Computed values

## methylated a-SiO<sub>2</sub> slab modeling SiOCH, bearing 2.8 Si-CH<sub>3</sub> groups and 1.4 OH groups per nm², reaction RuCpEt(CO)2 → Ru(C5H5)Et(CO)* + CO (RuCpEt(CO)2 = dicarbonyl(cyclopentadienyl)(ethyl)ruthenium) at a full inhibitor layer of (dimethylamino)trimethylsilane (bound by SiMe3(NMe2) + H* → SiC3H9* + C2H7N; 0.7 per nm²), slab cell with a surface area of 1.45 nm²
rev-vdW-DF2//r2SCAN+rVV10 results
remark: not checked against measurements; one patch of a glass that a learned potential made; the separated products may be too high; the slab may have a lower form
ΔE, separated reactants → separated products: 1.82 eV

## amorphous HfO<sub>2</sub> surface bearing 6.7 OH groups per nm², HfCl4 adsorbed on a full inhibitor layer of hexanethiol (bound by HexSH + OH* → C6H13S* + H2O; 4.2 per nm²), less one molecule per cell,, slab cell with a surface area of 1.19 nm²
transition-state theory on r2SCAN+rVV10 results
remark: not checked against measurements; one patch of a glass that a learned potential made; with estimated vibrations
k<sub>B</sub> T² d ln k<sub>des</sub>/dT for molecular desorption at 250 °C: 1.84 eV
lg(A/s⁻¹) for desorption of the undissociated molecule, T = 250 °C: 17.8
log10 of the rate coefficient for molecular desorption in s⁻¹ at 150 °C: -4.2
log10 of the rate coefficient for molecular desorption in s⁻¹ at 250 °C: 0.0
log10 of the rate coefficient for molecular desorption in s⁻¹ at 350 °C: 2.9

## reaction Mo(EtCp)2* → Mo(cyclo[C(CHCH3)CHCHCHCH])(EtCp)* + H* on Mo(110)
harmonic transition-state theory on optB88-vdW//rev-vdW-DF2 results
remark: the same calculation in rev-vdW-DF2 missed its lab check on barriers
lg(k<sub>fwd</sub>/s⁻¹) at 200 °C: 7.7
lg(k<sub>fwd</sub>/s⁻¹) at 300 °C: 8.6
lg(k<sub>fwd</sub>/s⁻¹) at 400 °C: 9.3
log₁₀(k_−1/s⁻¹), reverse step, per site with θ = 1 for each reacting adsorbate, T = 300 °C: 3.7

## gaseous Hf(OMe)4⁺, doublet, cation of: tetramethoxohafnium
ωB97X-D3(BJ) results
zero-point energy E<sub>ZP</sub>: 4.472 eV

## dysprosium-doped Hf<sub>0.5</sub>Zr<sub>0.5</sub>O<sub>2</sub> in the polar Pca2_1 phase, Dy on 18.8% of cation sites with compensating V_O on 4.69% of O sites, zero stress, single Hf<sub>13</sub>Zr<sub>13</sub>Dy<sub>6</sub>O<sub>61</sub> SQS, single domain, axis 1 ∥ long axis, axis 3 ∥ P (fluorite reference)
r2SCAN+rVV10 results
remark: not checked against measurements; the polar phase is strongly distorted; a more distorted form of the stress-free polar phase is lower; uncertain, as one strain is very soft
piezoelectric coefficient d<sub>31</sub>: 4.6 pm/V
piezoelectric coefficient d<sub>32</sub>: -2.1 pm/V
piezoelectric coefficient d<sub>15</sub>: 3.5 pm/V
piezoelectric coefficient d<sub>24</sub>: 10.5 pm/V

## C at the coincidence interface of Ir(111) with cubic (3C) SiC(111) terminated by Si, 1 solute per 0.77 nm², 4:3 surface unit cell match, twist angle 30°, SiC strain 1.9% and 1.9%
PBEsol results
remark: not checked against measurements; an idealized interface, with no sites tried inside the SiC
segregation energy at the most stable site, relative to an interstitial site in bulk Ir (negative = favorable segregation): -0.61 eV

## clean Pt(111), reaction Hf(NMe2)4 → C8H23HfN4* + H* (by C-H scission; Hf(NMe2)4 = tetrakis(dimethylamido)hafnium) at a full inhibitor layer of trimethoxy(propyl)silane (bound by Si(nPr)(OMe)3 → SiC6H15O3* + ½ H2; 1.8 per nm²), at a gas pressure of 10 Pa, in a 1.67 nm² simulation cell
transition-state theory on rev-vdW-DF2//r2SCAN+rVV10 results
remark: not checked against measurements; assumes that the H is carried off; with estimated vibrations
log₁₀ of the net reaction rate per surface site (s⁻¹) at 150 °C, side reactions ignored: -5.6
log₁₀ of the net reaction rate per surface site (s⁻¹) at 250 °C, side reactions ignored: -5.7
log₁₀ of the net reaction rate per surface site (s⁻¹) at 350 °C, side reactions ignored: -5.7

## Nb in Im-3m, C trapped at a vacancy, C next to 6 Nb
r²SCAN results
C LVM energy (lowest of 3 modes, fixed host): 63 meV
second-lowest of the three local vibrational mode energies of C (host atoms fixed): 66 meV
vibrational quantum hν of C in a rigid host (stiffest of three modes): 85 meV

## [SeO(OH)<sub>2</sub>](aq), trigonal-pyramidal coordination, total spin 0
ωB97M-V/SMD//B3LYP-D4 with no outer waters results
Wiberg bond order between Se and the oxo ligand: 1.25
WBI_min(Se–OH): 0.76
WBI_max(Se–OH): 0.78

## wurtzite GaN with La on 8.33% of the cation sites, (0001) film at 0% biaxial strain, one quasi-random Ga44La4N48 cell
r2SCAN+rVV10 results
remark: not checked against measurements
c-axis longitudinal acoustic velocity with piezoelectric stiffening: 7.46 km/s

## splitting of a free ZrHCl molecule into neutral ZrH and Cl fragments
PBE0-D3(BJ)//ωB97X-D3(BJ) results
remark: not checked against measurements; a ground state's spin is unsure
0 K bond dissociation energy: 5.15 eV

## Ru(0001) with a terrace F density of 1.0 per nm², etch step *RuF3 + *F → RuF4(g) (the Ru is an adatom, and takes F from the terrace), A = 1.01 nm² per surface cell
rev-vdW-DF2//r2SCAN+rVV10 results
remark: not checked against measurements; a higher saddle may lie on the way; a structure isn't fully relaxed
activation energy barrier: 0.65 eV
backward barrier from the adsorbed product state: 0.09 eV

## gas-phase reaction VBr → V + Br
ωB97M-V//PBE0-D3(BJ) in PySCF results
remark: a ground state's spin is unsure
ΔH<sub>diss</sub>(298 K) of the bond: 363.1 kJ/mol

## elementary step Mo(NH<sub>2</sub>)F<sub>5</sub>* + H* → Mo(NH<sub>2</sub>)F<sub>4</sub>* + HF* on β-Mo<sub>2</sub>N(001) with mixed Mo/N termination
harmonic transition-state theory on r2SCAN+rVV10//rev-vdW-DF2 results
remark: the same calculation in rev-vdW-DF2 missed its lab check on barriers; may include the slab's own magnetism
200 °C forward rate constant per site at unit coverages, log10(k/s⁻¹): -2.3
300 °C forward rate constant per site at unit coverages, log10(k/s⁻¹): 0.2
400 °C forward rate constant per site at unit coverages, log10(k/s⁻¹): 1.9
log₁₀(k_−1/s⁻¹), reverse step, per site with θ = 1 for each reacting adsorbate, T = 300 °C: -5.8

## clean Cu(111), reaction RuO4 → RuO4* (between the inhibitors) at a full inhibitor layer of 1-hexyne (bound by BuCCH → C6H9* + ½ H2; 6.1 per nm²), at a gas pressure of 10 Pa, in a 1.48 nm² simulation cell
transition-state theory on r2SCAN+rVV10 results
remark: not checked against measurements; each molecule is taken to wait as the bound ion; from a constrained structure, not a true saddle; the adsorbed precursor is ionized, so this holds only at about one per cell; the inhibitors move aside, over an unknown barrier; the top may be a constrained point on the way into the layer; with estimated vibrations
log10 of the pre-exponential factor for the reaction from the adsorbed state in s⁻¹ at 250 °C: 12.1
log10 k<sub>fwd</sub> (k<sub>fwd</sub> in s⁻¹, adsorbed reactant) at 250 °C: 1.5

## rutile tin(IV) oxide in P4<sub>2</sub>/mnm, substitutional Si on the Sn site
r²SCAN results
number of unpaired electrons (q = +1): 1
number of unpaired electrons (q = 0): 0.0

## a-InGaZnO<sub>4</sub> cooled at a rate of 270 × 10¹² K/s, Ga atom (bonded to 5 O; 3.43 Å from the defect) at an O vacancy holding two H (charge 0; as two H on metals; the missing O was bonded to 2 In and 2 Zn; nearest metals Zn at 1.8 Å, Zn at 2.0 Å, In at 2.2 Å, Ga at 3.4 Å and Ga at 3.5 Å)
LAK on r2SCAN geometries results
remark: such values missed their lab check; a learned potential made the glass; includes a lasting rearrangement of the glass
⁷¹Ga QCC (C_Q): 23.3 MHz

## Pca2₁ Hf<sub>0.5</sub>Zr<sub>0.5</sub>O<sub>2</sub> with Sc on 12.5% and Nb on 12.5% of the cation sites, zero stress, single Hf<sub>12</sub>Zr<sub>12</sub>Sc<sub>4</sub>Nb<sub>4</sub>O<sub>64</sub> SQS, single domain, axis 1 ∥ long axis, axis 3 ∥ P (fluorite reference)
r2SCAN+rVV10 results
clamped-ion term e33^(0): 0.65 C/m²
piezoelectric tensor component e33, internal-displacement contribution: -2.22 C/m²
clamped-ion elastic stiffness constant c33: 436 GPa

## tetragonal (P42/nmc) Hf0.5Zr0.5O2 with Be on 3.12% of the cation sites and compensating vacancies on 1.56% of the O sites, clamped to the polar phase's (111) plane at -2% biaxial strain, in its own lowest orientation, one quasi-random Zr16Hf15BeO63 cell
r2SCAN+rVV10 results
remark: the tetragonal cell is distorted, and is tetragonal only on average
mean Born dynamical charge of Be: 2.07 e
mean Born dynamical charge of Hf: 5.18 e
mean Born dynamical charge of Zr: 5.29 e
mean Born dynamical charge of O: -2.61 e

## amorphous MoO<sub>3</sub>, OH coverage 4.1 nm⁻² (native MoOx model), reaction BuSH → SBu* + H* (by S-H scission; BuSH = butanethiol), at a gas pressure of 10 Pa, in a 1.46 nm² simulation cell
transition-state theory on r2SCAN+rVV10 results
remark: this method missed its lab check on sticking probabilities; an upper limit; from a constrained structure, not a true saddle; one patch of a glass that a learned potential made; with estimated vibrations
log10 of the pre-exponential factor for the reaction from the adsorbed state in s⁻¹ at 250 °C: 12.4
log10 k<sub>fwd</sub> (k<sub>fwd</sub> in s⁻¹, adsorbed reactant) at 250 °C: 0.7

## an O vacancy near the interface of amorphous HfO2 on amorphous In2O3, 0.0 Å into the amorphous HfO2 from interface 1, total charge +2, reaction: H in the O vacancy + H on a nearby anion → the vacancy + H2
r²SCAN results
remark: one path at one site in one model; an end point may not be fully relaxed; may include a change elsewhere in the stack; the start differs between HSE06 and r2SCAN; only H's modes are counted; not checked against measurements
zero-point energy correction to the forward activation energy, with hydrogen: -0.073 eV
ZPE correction to the forward barrier (D): -0.052 eV
zero-point correction to the reverse barrier with hydrogen: -0.042 eV
zero-point vibrational energy correction to the reverse activation barrier, deuterium isotope: -0.030 eV
reaction ZPE change, products minus reactants, with ¹H: -0.031 eV
ZPE correction to the reaction energy (D): -0.022 eV

## Al3Ti in I4/mmm, free-standing 0.23 nm thick (112) film, D022 structure, 1 atomic layer, 300 K, current along [11-1]
RPBE on rescaled r2SCAN geometries results
remark: not checked against measurements
ballistic conductance per unit width: 2.62 G₀/nm
ballistic conductance per unit area: 0.875 ×10¹⁵ S/m²
conductance per unit cross section relative to bulk in the ballistic limit: 1.74
conductivity relative to bulk at the same constant relaxation time: 1.81
majority-spin fraction of the ballistic conductance: 65 %

## the gas-phase dissociative ionization e⁻ + CoCl2(OMe2) → CoCl(OMe2)⁺ + Cl + 2 e⁻
PBE0-D3(BJ)//ωB97X-D3(BJ) results
remark: not checked against measurements
minimum energy thermochemically required for the reaction at 0 K: 10.90 eV

## amorphous Ta<sub>2</sub>O<sub>5</sub> surface bearing 4.7 OH groups per nm², tricarbonyl(trimethylenemethane)ruthenium adsorbed on a full inhibitor layer of bis(dimethylamino)dimethylsilane (bound by SiMe2(NMe2)2 + H* → SiC4H12N* + C2H7N; 3.1 per nm²), at a gas pressure of 10 Pa, in a 1.27 nm² simulation cell
transition-state theory on rev-vdW-DF2//r2SCAN+rVV10 results
remark: not checked against measurements; one patch of a glass that a learned potential made; the slab has a lower form; with estimated vibrations
log10(equilibrium coverage) of the molecularly adsorbed species at 250 °C, as a fraction of sites and with reactions neglected: -10.9